Calculations on the Cr5V(0 1 0) surface (Cmmm, No. 65) (6.0-Å-thick slab) with r2SCAN yield a work function Φ of 4.9 eV. With HISS, we obtain for neutral Nb_{Al} (site 1 of 6) in Al6NbNi3Ta2 (Cm, No. 8) (supercell size: 36 atoms) a near-Fermi-level density of states (DOS, window half-width ≈ 0.4 eV) of 0.412 states/eV per atom. Calculations on the (100) surface of FeCo3Pd3 (Imm2) (4.0 Å film) with PBEsol yield a mean nearest-neighbor separation of 2.423 Å, a geometric slab thickness excluding atomic radii of 2.758 Å and a shortest interatomic distance of 2.232 Å. With LDA, we obtain for S_{B} (6-fold site) in MgB4 (magnesium tetraboride) (Pnma, No. 62) (site fraction 1/32) a calculated gap between the highest occupied and lowest unoccupied levels of 0.000 eV. Calculations on Mo2P3 (Amm2, No. 38) with HSE06 yield a calculated band gap of 0.0 eV. With HSE06, we obtain for Be2Si2P3As (C2) a unit-cell parameter a of 11.50 Å, a cell length b of 5.156 Å and a c lattice constant of 5.162 Å. With MACE-MPA-0 (machine-learned potential), we obtain for the (11-20) surface of InGa2B2Sb5 (R3m) (4.1 Å film) an E_surf of 0.3 J/m^2. Calculations on Na3CoO2 (P42/mnm) with PBEsol yield a maximum local spin moment of 1.640 Bohr magnetons. Experiment gives GaSe (phase not stated) an ionisation energy of 5.4 eV. Calculations on a freestanding sheet of γ′-gallium selenide (layer count 2) with r2SCAN+D3(BJ) yield an ionization potential of 5.7 eV. Calculations on the ordered BaS0.2Se0.8(1 0 0) surface (Immm, No. 71) (6.9-Å-thick slab) with PBEsol+D3(BJ) (remark: doubtful: it includes the strain energy of another functional's geometry) yield an E_surf of 0.9 J/m^2. With r2SCAN, we obtain for the Ni3Ru5(11-20) surface (P3m1, No. 156) (4.0-Å-thick slab) (remark: doubtful) a work function Φ of 4.3 eV. With LDA, we obtain for the Ba2H2Se(10-11) surface (P-3m1, No. 164) (13.9-Å-thick slab) an ionization potential of 3.2 eV. With r2SCAN, we obtain for the CoPdZr4(1 0 1) surface (P4/mcc, No. 124) (4.1-Å-thick slab) a work function Φ of 3.5 eV. With HSE06, we obtain for the InNiSb(1 1 0) surface (F-43m, No. 216) (6.6-Å-thick slab) a calculated band gap of 0.0 eV. Calculations on the Pt5Ru3(1 1 0) surface (P4/mmm, No. 123) (9.6-Å-thick slab) with vdW-DF2 (remark: doubtful) yield a near-Fermi-level density of states (DOS, window half-width ≈ 0.2 eV) of 1.416 states/eV per atom. Calculations on neutral F_{i} in MnO6WZn2 (R3, No. 146) (40-atom supercell, referenced to the pure elements) with PBEsol (remark: not the ground state) yield an energy of formation of -1.5 eV.